Formula; Symmetry; Theory; Result
C4H4N6S4Zn; P2_12_12_1; r2SCAN+rVV10; "Zn 3d electron count per atom (filled states) 10; occupied Zn 3d band centre relative to the VBM -5.72 eV; C 2p electron count per atom (filled states) 2.1; occupied C 2p band centre relative to the VBM -5.80 eV; N 2p electron count per atom (filled states) 3.7; occupied N 2p band centre relative to the VBM -5.21 eV"
CeLiCsSe3; P2_1/m; r2SCAN+rVV10; "Cs 5p electron count per atom (filled states) 6.0; occupied Cs 5p band centre relative to the VBM -7.59 eV; Ce 5d electron count per atom (filled states) 2.1; Ce 4f electron count per atom (filled states) 1.0; occupied Ce 4f band centre relative to the VBM -0.57 eV; Se 4p electron count per atom (filled states) 4.7"
SrCaO2; P4/mmm; r2SCAN; "O 2p electron count per atom (filled states) 5.4; occupied O 2p band centre relative to the VBM -1.00 eV"
Na4KCl5; R-3m; r2SCAN; "K 3p electron count per atom (filled states) 6.0; occupied K 3p band centre relative to the VBM -11.13 eV; Cl 3p electron count per atom (filled states) 5.8; occupied Cl 3p band centre relative to the VBM -0.74 eV"
C4H4N4O2; Pccn; r2SCAN+rVV10; "N 2p electron count per atom (filled states) 3.3; occupied N 2p band centre relative to the VBM -4.79 eV"
Hf4Pd3Pt; Pm; r2SCAN; "Hf 5d electron count per atom (filled states) 2.9; occupied Hf 5d band center relative to the Fermi level -2.67 eV; Pd 4d electron count per atom (filled states) 9.1; occupied Pd 4d band center relative to the Fermi level -4.14 eV; Pt 5d electron count per atom (filled states) 8.8; occupied Pt 5d band center relative to the Fermi level -4.41 eV"
Cu2Ca5; C2/c; r2SCAN; "Cu 3d electron count per atom (filled states) 9.9; occupied Cu 3d band center relative to the Fermi level -2.96 eV"
Np3LaRb4Se8; R-3m; r2SCAN+rVV10; "Rb 4p electron count per atom (filled states) 6.0; occupied Rb 4p band centre relative to the VBM -11.59 eV; La 5d electron count per atom (filled states) 1.7; La 4f electron count per atom (filled states) 0.2; occupied La 4f band centre relative to the VBM -2.03 eV; Np 6d electron count per atom (filled states) 1.9"
Ga2SnSb; I-42d; r2SCAN+rVV10; "Ga 4s electron count per atom (filled states) 1.2; occupied Ga 4s band center relative to the Fermi level -6.32 eV; Ga 4p electron count per atom (filled states) 2.1; occupied Ga 4p band center relative to the Fermi level -3.00 eV; Sn 5s electron count per atom (filled states) 1.3; occupied Sn 5s band center relative to the Fermi level -7.14 eV"
Pd9Ge2Bi; P4/mmm; r2SCAN; "Bi 6s electron count per atom (filled states) 1.7; occupied Bi 6s band center relative to the Fermi level -11.50 eV; Bi 6p electron count per atom (filled states) 2.9; occupied Bi 6p band center relative to the Fermi level -4.91 eV"
Ni6Rh2Zn; C2/m; r2SCAN; "Ni 3d electron count per atom (filled states) 8.8; occupied Ni 3d band center relative to the Fermi level -2.19 eV; Rh 4d electron count per atom (filled states) 8.5; occupied Rh 4d band center relative to the Fermi level -3.04 eV; Zn 3d electron count per atom (filled states) 10; occupied Zn 3d band center relative to the Fermi level -7.41 eV"
InFe2Ba3O8; P-3m1; r2SCAN+U; "Ba 5p electron count per atom (filled states) 5.9; occupied Ba 5p band centre relative to the VBM -11.27 eV; Fe 3d electron count per atom (filled states) 5.8; occupied Fe 3d band centre relative to the VBM -4.99 eV; In 5s electron count per atom (filled states) 0.5; occupied In 5s band centre relative to the VBM -5.96 eV"
ZnRh2Zr; P4/mmm; r2SCAN; "Zr 4d electron count per atom (filled states) 3.0; occupied Zr 4d band center relative to the Fermi level -3.55 eV; Rh 4d electron count per atom (filled states) 8.5; occupied Rh 4d band center relative to the Fermi level -3.08 eV; Zn 3d electron count per atom (filled states) 9.9; occupied Zn 3d band center relative to the Fermi level -7.54 eV"
Cu2TeS; P-4m2; r2SCAN; "Cu 3d electron count per atom (filled states) 9.6; occupied Cu 3d band center relative to the Fermi level -2.69 eV; Te 5s electron count per atom (filled states) 1.8; occupied Te 5s band center relative to the Fermi level -11.49 eV; Te 5p electron count per atom (filled states) 4.4; occupied Te 5p band center relative to the Fermi level -2.99 eV"
IrTiInO6; P4_2nm; r2SCAN; "In 5s electron count per atom (filled states) 0.5; occupied In 5s band centre relative to the VBM -5.88 eV; In 5p electron count per atom (filled states) 0.6; occupied In 5p band centre relative to the VBM -4.63 eV; Ti 3d electron count per atom (filled states) 1.9; occupied Ti 3d band centre relative to the VBM -4.06 eV"
CuNi12Sb3; P4/mmm; r2SCAN; "Ni 3d electron count per atom (filled states) 8.9; occupied Ni 3d band center relative to the Fermi level -2.00 eV; Cu 3d electron count per atom (filled states) 9.7; occupied Cu 3d band center relative to the Fermi level -2.83 eV; Sb 5s electron count per atom (filled states) 1.6; occupied Sb 5s band center relative to the Fermi level -11.03 eV"